DFT results

When the reaction 1/2 Co2(CO)8(g) + 4 N2O(g) → Co(s) + 4 CO2(g) + 4 N2(g) is calculated with ωB97M(2) with measured sublimation enthalpies (remark: the same calculation in ωB97M-V missed its lab check), the reaction enthalpy at 298 K is -10.95 eV.

When a single In adatom on Al(110) is calculated with transition-state theory on r2SCAN+rVV10 (remark: this method missed its lab check on barriers), the rate per path of hopping in the easiest direction (25 °C) is 140000 s⁻¹, the rate per path of hopping in the easiest direction (100 °C) is 3.8e+06 s⁻¹, the rate per path of hopping in the easiest direction (250 °C) is 1.6e+08 s⁻¹ and the rate per path of hopping in the easiest direction (400 °C) is 1.3e+09 s⁻¹.

When an O atom (bonded to 2 In and 2 Zn; 2.66 Å from the defect) at an O vacancy holding one H (charge -1; as H on metal; the missing O was bonded to 2 In and 2 Zn; nearest metals Zn at 1.8 Å, Zn at 1.9 Å, In at 2.4 Å, In at 3.1 Å and Zn at 3.5 Å) in amorphous InGaZnO_x (In/Ga/Zn molar ratio 2/1/3) is calculated with HSE06 on r2SCAN geometries (remark: such values missed their lab check; a learned potential made the glass; the structure isn't a minimum in HSE06; it may ionize in a larger cell; metals trap two of the electrons, and in HSE06 such forms are almost never as stable as charge +1), the quadrupole coupling C_Q of ¹⁷O is -1.72 MHz.

When the O atom (of those within 4 Å) whose 1s level changes most at an O vacancy (charge 0) in amorphous In-Zn oxide (In:Zn = 1:3) is calculated with r2SCAN with half a core hole (remark: such values missed their lab check; a learned potential made the glass; most sites may ionize in a larger cell; some sites aren't minima in HSE06; some sites include a lasting rearrangement of the glass), the shift of the centroid of the O K-edge absorption (relative to the same atom without the defect, mean over the 11 sites where it's bonded to 1 In and 3 Zn) is -0.10 eV and the shift of the centroid of the O K-edge absorption (relative to the same atom without the defect, mean over the 7 sites where it's bonded to 4 Zn) is -0.13 eV.